Compound & Symmetry & System & Theory & Remark & Result \\
\hline
Pt6Cr2B & - & film with its surfaces parallel to the (111) planes, about 14 Å thick (on the ordered crystal's own axes), with Mo for the outermost Cr & HSE06 & - & net magnetic moment 0.73 μB per atom \\
Au5Ta & Amm2, orthorhombic & (010) surface plane, 7.0 Å film & r2SCAN & doubtful & density of states within about 0.2 eV of the Fermi level 0.346 states/eV per atom \\
Zn2AgLa & Fm-3m, cubic & - & TM & - & density of states within about 0.2 eV of the Fermi level 0.419 states/eV per atom; mean Fermi velocity 4.630 10⁵ m/s \\
SnAuPd2Sb & P3m1, trigonal & Ga at the Sn position (GaSn), 1 in 6 & PBEsol & - & substitution energy -0.33 eV \\